[r2SCAN+rVV10] Si(001)-(2×1) slab with the remaining surface sites passivated by hydrogen, band of the wag of SiH2 bonded to Cl and Ge (one mode per cell) at the reacting site after the step SiH2Cl2(g) → SiH2Cl* + Cl* (at neighbouring atoms of two dimers in one row (bare Ge and bare Ge)), lateral cell size 2.4 nm² (remark: the product may have lower forms): band position (harmonic approximation) = 808 1/cm, ν̃_harm with H replaced by ²H = 603 1/cm
[r2SCAN+rVV10] α-cristobalite SiO2(101) with 4.9 single silanols per nm², gain peak (mostly the antisymmetric Si-O stretch of O bonded to two Si) in the infrared difference spectrum (after less before, reacting groups only, field normal to the surface, 20 cm-1 line width) of the step O-H* + SiH2I2 → O-SiH2I* + HI, 1.6 nm² cell (remark: such values missed their lab check in r2SCAN+rVV10; the product may have lower forms): band position (harmonic approximation) = 1172 1/cm